Simulation summary

amorphous InGaZnO4, O atom (bonded to 1 In and 2 Ga; 2.92 Å from the defect) at an O vacancy holding one H (charge +1; as H on metal; the missing O was bonded to 1 In and 3 Zn; nearest metals Zn at 1.8 Å, Zn at 2.0 Å, In at 2.2 Å, Zn at 2.6 Å and Ga at 3.3 Å) by HSE06 on r²SCAN geometries (remark: such values missed their lab check; a learned potential made the glass) => ¹⁷O quadrupole coupling constant (C_Q) 5.15 MHz
a-In–Ga–Zn–O with cation ratio In:Ga:Zn = 5:1:6, O atom (bonded to 2 In and 2 Zn; to 1 In and 2 Zn without the defect; 2.82 Å from the defect) at interstitial H (charge -1; as a hydroxyl; nearest metals In at 2.5 Å, In at 2.6 Å, Zn at 2.6 Å, Zn at 2.7 Å and In at 2.9 Å) by LAK on r²SCAN geometries (remark: such values missed their lab check; a learned potential made the glass; it may ionize in a larger cell; metals trap two of the electrons, and in HSE06 such forms are almost never as stable as charge +1; includes a lasting rearrangement of the glass; the sign means little, as η is near 1) => ¹⁷O quadrupole coupling constant (C_Q) 2.49 MHz
amorphous In-Ga oxide (In:Ga = 3:1), O atom (bonded to 3 In; to 4 In without the defect; 3.23 Å from the defect) at interstitial H (charge +1; as a hydroxyl; nearest metals Ga at 2.4 Å, In at 2.5 Å, Ga at 2.5 Å, In at 2.6 Å and In at 3.3 Å) by r2SCAN (remark: such values missed their lab check; a learned potential made the glass) => ¹⁷O quadrupole coupling constant (C_Q) 5.23 MHz, EFG tensor asymmetry 0.02
amorphous In-Ga-Zn oxide (In:Ga:Zn = 1:1:4), O atom (bonded to 2 Ga and 2 Zn; 3.33 Å from the defect) at interstitial H (charge +1; as a hydroxyl; nearest metals Zn at 2.4 Å, Ga at 2.5 Å, Zn at 2.7 Å, Zn at 2.7 Å and Zn at 2.7 Å) by HSE06 on r²SCAN geometries (remark: such values missed their lab check; a learned potential made the glass; includes a lasting rearrangement of the glass) => ¹⁷O quadrupole coupling constant (C_Q) 2.56 MHz